Computed values

[r2SCAN meta-GGA] RhPdIn2 (space group P4/mmm), neutral point defect Pd_Rh, 32-atom cell: mean density of states in a window of roughly ±0.4 eV centred on EF = 0.425 states/eV per atom
[r²SCAN+rVV10] ScIn6GaN8 (space group C2/m): calculated max. energy gap near EF = 0.766 eV, calculated energy separation between the highest filled and lowest empty states = 0.766 eV
[DFT-LDA] CaIr2B2 (space group Fddd), (010) surface, 9.2 Å film (remark: doubtful: it includes the strain energy of another functional's geometry): surface energy per unit area = 2.25 J/m2
[HSE06 hybrid DFT] IrPtGe2 (010) (space group P2_1/m), 5.5 Å film: work function = 4.75 eV
[DFT-LDA] NiC2N2S2 (space group C2/m), point defect Pt_Ni, 1 in 4: net spin magnetic moment per cell = 5.955 Bohr magnetons, largest atomic spin magnetic moment = 1.227 Bohr magnetons
[DFT (PBEsol)] UAsTe (space group P4/nmm), (100) surface, 8.1 Å film: work function = 4.27 eV
[r2SCAN meta-GGA] In6NSb3As2 (space group Cm): mean bond length at the Sb site for 4-fold coordination = 2.818 Å
[mTASK] InAs (001) (space group P4_2/mnm), 6.5 Å film: VBM depth below vacuum = 4.93 eV; vs lab value: InAs (F-43m): ionisation energy 5.3 eV (photoemission threshold)
[r2SCAN meta-GGA] Sc2Co2Zn (100) (space group Immm), 9.8 Å film: mean density of states in a window of roughly ±0.2 eV centred on EF = 0.717 states/eV per atom
[MACE-MPA-0 (machine-learned potential)] Nb4Mn4Ru4Al3Ga (space group P-43m): ΔEf = -0.41 eV/atom
[OFR2] NbWMo6 (space group P4/mmm): mean density of states in a window of roughly ±0.4 eV centred on EF = 0.516 states/eV per atom
[MACE-MPA-0 (machine-learned potential)] KGeCl3 (space group P21/m), Ga substituting for Ge, 1 in 6: ΔE_sub = 0.13 eV
[r²SCAN+D3(BJ)] HfZrTiVTe8 (space group Cm): ΔEf = -0.81 eV/atom
[HSE06 hybrid DFT] FeIr7 (space group I4/mmm), point defect Ru_Fe, 1 in 4 (remark: doubtful): net spin magnetic moment per cell = 4.869 Bohr magnetons
[WC] Ba2Sr6Au (space group Fm-3m) (remark: doubtful: it includes the strain energy of another functional's geometry): ΔEf = -0.17 eV/atom
[MACE-MPA-0 (machine-learned potential)] Nb4W2Mo3 (space group P-3m1): V/N = 16.8 Å³/atom
[r2SCAN meta-GGA] IrSbP (010) (space group P2_1/c), 12.3 Å film: surface energy per unit area = 1.40 J/m2
[HSE06 hybrid DFT] TaWMo5 (space group I4mm), Ti substituting for Mo (site 1 of 5), 1 in 25: mean density of states in a window of roughly ±0.4 eV centred on EF = 0.374 states/eV per atom
[SevenNet-l3i5 (machine-learned potential)] YScNb2O8 (space group I-4): maximum phonon frequency at Γ (simulation cell) = 755.7 cm-1, ΔH_mix relative to YNbO4 (I41/a) and ScNbO4 (I41/a) = 10.92 meV per atom
[vdW-DF-cx] La2PdCu3Al4 (space group C222): mean density of states in a window of roughly ±0.4 eV centred on EF = 0.665 states/eV per atom
[r2SCAN meta-GGA] Cd3Zn2S4Te (space group Imm2), neutral point defect Te_Zn (next to 4 S), 30-atom cell: average outward displacement of the defect's nearest neighbors = 0.350 Å, maximum atomic displacement in the host lattice = 0.475 Å
[DFT-LDA] In6TeS2Se3 (space group Cm): calculated Eg = 0.29 eV
[MACE-MPA-0 (machine-learned potential)] Ru2Ni3Al5 (space group Cmmm): V/N = 12.7 Å³/atom
[r2SCAN meta-GGA] Co2CuAl3 (110) (space group P4/mmm), 6.0 Å film (remark: doubtful): net magnetization = 0.24 μ_B/atom
[BEEF-vdW] RuZn2Si, (10-10)-oriented slab, about 10 Å thick (on the ordered crystal's own axes), with Rh for the outermost Ru: work function = 4.45 eV
[r²SCAN-L] CaYSe2 (space group R-3m), Cl substituting for Se, 1 in 14: mean density of states in a window of roughly ±0.4 eV centred on EF = 0.393 states/eV per atom
[DFT (PBEsol)] AgCuAl4 (11-20) (space group P3m1), 8.5 Å film (remark: doubtful): mean density of states in a window of roughly ±0.2 eV centred on EF = 0.319 states/eV per atom
[HSE06 hybrid DFT] YZr2N3 (space group I4/mmm), point defect C_N (next to 1 Y and 5 Zr), 1 in 15: mean density of states in a window of roughly ±0.4 eV centred on EF = 0.200 states/eV per atom
[DFT (PBEsol)] TiMnFe4 (space group F-43m), point defect Sc_Ti, 1 in 4: ΔE_sub = 0.39 eV
[r²SCAN+D3(BJ)] BaTiS4 (space group C2/c), (001) surface, 13.9 Å film: EA = 3.87 eV
[r2SCAN meta-GGA] Ru2Ir3Zn (space group P4/mmm), (110) surface, 3.8 Å film: work function = 5.16 eV
[r2SCAN meta-GGA] Ga2Al4N3P3 (space group Cm): a-axis length = 18.14 Å, b = 3.493 Å, cell parameter along the c axis = 5.703 Å